Computed values

When a pair of substitutional magnesium (replacing molybdenum) and interstitial nitrogen atoms in Mo (Im-3m) (108-atom host supercell) is calculated with RPBE on rescaled r2SCAN geometries (remark: not checked against measurements; the interaction reaches far, so further shells and periodic images may matter; only an order of magnitude, with no vibrational entropy), the log10 of the equilibrium pairing constant (the pairs' concentration over the product of the lone atoms', all per host atom, in dilute solution at 100 °C) is 7.7 and the log10 of the equilibrium pairing constant (the pairs' concentration over the product of the lone atoms', all per host atom, in dilute solution at 400 °C) is 4.5.

We ran DFT-HSE06 on Sc at the Ga position in GaAl3P4 (P-43m) (ordered phase of the alloy) and found that its distance from the Sc atom to its nearest neighbour, P (charge 0) is 2.51 Å and its displacement of the Sc atom from the lattice site (charge 0) is 0.01 Å.

When the reaction Al* + 3 F* + 2 Hacnac(g) → Al vacancy + AlF(acnac)2(g) + 2 HF(g) (acnac = 4-iminopent-2-en-2-olate) at a top Al atom (originally bonded to 3 F and 3 O) on surface-fluorinated α-Al2O3(0001), 10.2 F nm⁻² (with surface reconstruction, 1.37 nm² surface cell) is calculated with HSE06-D3(BJ)//r2SCAN+rVV10 (remark: r2SCAN+rVV10 missed its lab check on which materials etch; the surface has many rebuilt forms, and lower ones may exist), the overall reaction energy per atom removed is 3.65 eV.

We ran HSE06 ΔSCF on r2SCAN geometries on the nearest metal to an H on metal at an O vacancy holding one H (charge +1) in amorphous In-Ga-Zn oxide (In:Ga:Zn = 4:1:1) (remark: not checked against measurements; a learned potential made the glass; some sites include a lasting rearrangement of the glass) and found that its scatter (1σ) of the core-level In 3d binding-energy shift (over 14 sites where that is In) is 0.16 eV.

We ran PBEsol ΔSCF on r2SCAN+rVV10 geometries on a C atom (in C2H5O; bonded to 2 H, O and C) of reacted EtOH (split into C2H5O (on Y) and H (on O)) on Y2O3(111) (bixbyite, clean surface) (coverage = 0.52/nm2) (remark: its lab check passed, but had no case like this; other products may be lower) and found that its core-level C 1s binding energy (from the vacuum level of the adsorbate-free surface, calibrated to one measured line) is 291.24 eV.

When an interstitial H atom near the interface of Al2O3 with In0.5Ga0.5As(110) (8.0 Å into the In0.5Ga0.5As from interface 2, the lower (110) face of In0.5Ga0.5As against Al2O3, bonded to 1 As at charge +1, bonded to 1 Ga at charge -1) is calculated with HISS (remark: one site in one model; the same calculation in HSE06 missed its lab check), the effective correlation energy U (charge 0) is -0.68 eV.

We ran r2SCAN+rVV10//rev-vdW-DF2 on the elementary step *CH3CH2I → *CH2CH2I + *H on Ru(0001) in the presence of 1.9 adsorbed MeCp per nm² (supercell area of 1.59 nm²) (remark: the same calculation in rev-vdW-DF2 missed its lab check on clean surfaces' barriers; any barrier to entering the layer is left out; the saddle is mainly another motion than the bond's breaking; further bonds break past the saddle) and found that its energy of the transition state relative to the gas-phase reactant is -1.31 eV.

We ran harmonic transition-state theory on r2SCAN+rVV10//rev-vdW-DF2 on Br loss from adsorbed ScBr3 to give ScBr2* and Br* on the Al/Sc termination of Al3Sc(111) after preadsorption of 3.4 CH3CH(CH2)CH3/nm² (supercell area of 1.16 nm²) (remark: the same calculation in rev-vdW-DF2 missed its lab check on clean surfaces' barriers; the layer rearranges into a higher form than its reference, and a lower one may exist; the barrier may be too high, as the path starts above the reactants' lowest state; the saddle has no imaginary mode on a rigid slab; may be too fast, as any rise to the separated fragments isn't counted) and found that its log10 of the forward rate constant in s⁻¹ (200 °C) is 6.0, its log10 of the forward rate constant in s⁻¹ (300 °C) is 7.1 and its log10 of the forward rate constant in s⁻¹ (400 °C) is 7.9.